{"formula": "orthorhombic Mg1 S6 Zn5", "sg": "C222", "case": "uniaxially strained by -3% along [001]", "xc": "mBJ", "strong-absorption onset (α = 10 μm⁻¹) [eV]": 5.096, "589 nm reflectivity [%]": 13.59, "index of refraction at 589 nm": 2.167, "589 nm extinction coefficient": 0.000, "index of refraction at 193 nm": 3.041, "193 nm extinction coefficient": 0.765}
{"formula": "tetragonal B1 Li1 Se2", "sg": "I-42d", "case": "[001] axis strained by -1.5%, remaining dimensions unchanged", "xc": "DFT (PBEsol)", "strong-absorption onset (α = 10 μm⁻¹) [eV]": 3.732, "589 nm reflectivity [%]": 23.05, "index of refraction at 589 nm": 2.847, "589 nm extinction coefficient": 0.000, "index of refraction at 193 nm": 2.257, "193 nm extinction coefficient": 2.314}
{"formula": "chalcopyrite AgGaSe2", "sg": "I-42d", "case": "shear strain of +3.38% between the [001] and [110] directions", "xc": "DFT (r2SCAN)", "strong-absorption onset (α = 10 μm⁻¹) [eV]": 2.250, "589 nm reflectivity [%]": 27.57, "index of refraction at 589 nm": 3.167, "index of refraction at 193 nm": 2.199, "193 nm extinction coefficient": 1.865, "measured": "unstrained AgGaSe2 (chalcopyrite, I-42d): refractive index = 2.57"}
{"formula": "K2CaPbCl6", "sg": "Fm-3m", "xc": "DSH", "strong-absorption onset (α = 10 μm⁻¹) [eV]": 7.010, "589 nm reflectivity [%]": 5.614, "index of refraction at 589 nm": 1.621, "589 nm extinction coefficient": 0.000, "index of refraction at 193 nm": 1.960, "193 nm extinction coefficient": 0.000}
{"formula": "KAgPtF6", "sg": "P312", "case": "+2% biaxial strain in the (0001) plane, other dimensions held", "xc": "DFT (PBEsol)", "strong-absorption onset (α = 10 μm⁻¹) [eV]": 2.235, "589 nm reflectivity [%]": 11.98, "index of refraction at 589 nm": 2.053, "589 nm extinction coefficient": 0.097, "index of refraction at 193 nm": 2.649, "193 nm extinction coefficient": 0.165}
{"formula": "monoclinic Ba1 Ca1 Ge1 S4", "sg": "P2_1/m", "xc": "mBJ", "strong-absorption onset (α = 10 μm⁻¹) [eV]": 4.289, "589 nm reflectivity [%]": 14.47, "index of refraction at 589 nm": 2.228, "589 nm extinction coefficient": 0.000, "index of refraction at 193 nm": 2.729, "193 nm extinction coefficient": 1.528}
{"formula": "orthorhombic Cd1 Pb3 S1 Se3", "sg": "Immm", "case": "Imm2 ordering, 42% unlike pairs", "xc": "rMGGAC", "strong-absorption onset (α = 10 μm⁻¹) [eV]": 2.051, "589 nm reflectivity [%]": 40.03, "index of refraction at 589 nm": 4.363, "589 nm extinction coefficient": 0.584, "index of refraction at 193 nm": 1.046, "193 nm extinction coefficient": 1.581}
{"formula": "K2LiScBr6", "sg": "I4/m", "xc": "hybrid DFT (HSE06)", "strong-absorption onset (α = 10 μm⁻¹) [eV]": 4.654, "589 nm reflectivity [%]": 8.973, "index of refraction at 589 nm": 1.855, "589 nm extinction coefficient": 0.000, "index of refraction at 193 nm": 1.668, "193 nm extinction coefficient": 0.517}
{"formula": "trigonal ordered Cs0.5K0.5GeP", "sg": "P3m1", "xc": "hybrid DFT (HSE06)", "strong-absorption onset (α = 10 μm⁻¹) [eV]": 2.246, "589 nm reflectivity [%]": 31.04, "index of refraction at 589 nm": 3.481, "589 nm extinction coefficient": 0.335, "index of refraction at 193 nm": 1.400, "193 nm extinction coefficient": 1.978}
{"formula": "anatase TiO2", "case": "uniaxially strained by -1.5% along [100]", "xc": "hybrid DFT (HSE06)", "strong-absorption onset (α = 10 μm⁻¹) [eV]": 4.263, "index of refraction at 589 nm": 2.260, "589 nm extinction coefficient": 0.000, "index of refraction at 193 nm": 2.195, "measured": "unstrained TiO2 (anatase, I41/amd): refractive index = 2.54 (at 589 nm, mean of principal indices)"}
{"formula": "tetragonal C1 Mg1 Zn1", "sg": "P4_2/mmc", "xc": "DFT (PBEsol)", "strong-absorption onset (α = 10 μm⁻¹) [eV]": 1.720, "589 nm reflectivity [%]": 37.61, "index of refraction at 589 nm": 3.969, "589 nm extinction coefficient": 0.870, "index of refraction at 193 nm": 1.753, "193 nm extinction coefficient": 2.710}
{"formula": "tetragonal Ba3 Ge1 Te4", "sg": "P4/mmm", "xc": "TASK", "strong-absorption onset (α = 10 μm⁻¹) [eV]": 1.627, "589 nm reflectivity [%]": 45.06, "index of refraction at 589 nm": 1.938, "589 nm extinction coefficient": 2.341, "index of refraction at 193 nm": 2.085, "193 nm extinction coefficient": 1.366}
{"formula": "2H-YCuO2", "sg": "P63/mmc", "case": "-4.5% biaxial strain in the (0001) plane, other dimensions held", "xc": "evGW0@r2SCAN", "strong-absorption onset (α = 10 μm⁻¹) [eV]": 4.430, "589 nm reflectivity [%]": 12.71, "index of refraction at 589 nm": 2.108, "589 nm extinction coefficient": 0.000, "index of refraction at 193 nm": 1.727, "193 nm extinction coefficient": 0.622}
{"formula": "cubic F6 Fr2 Ni1", "sg": "Fm-3m", "xc": "MN12-SX", "strong-absorption onset (α = 10 μm⁻¹) [eV]": 5.730, "589 nm reflectivity [%]": 4.787, "index of refraction at 589 nm": 1.560, "589 nm extinction coefficient": 0.000, "index of refraction at 193 nm": 1.141, "193 nm extinction coefficient": 0.370}
{"formula": "tetragonal ordered CsCaP0.5As0.5", "sg": "P4mm", "xc": "DFT (r2SCAN)", "strong-absorption onset (α = 10 μm⁻¹) [eV]": 2.575, "589 nm reflectivity [%]": 23.57, "index of refraction at 589 nm": 2.887, "589 nm extinction coefficient": 0.023, "index of refraction at 193 nm": 1.081, "193 nm extinction coefficient": 1.055}
{"formula": "orthorhombic Cd1 Ge1 Mg2 O4", "sg": "Pmm2", "xc": "hybrid DFT (HSE06)", "strong-absorption onset (α = 10 μm⁻¹) [eV]": 2.243, "589 nm reflectivity [%]": 21.95, "index of refraction at 589 nm": 2.689, "589 nm extinction coefficient": 0.416, "index of refraction at 193 nm": 2.096, "193 nm extinction coefficient": 0.612}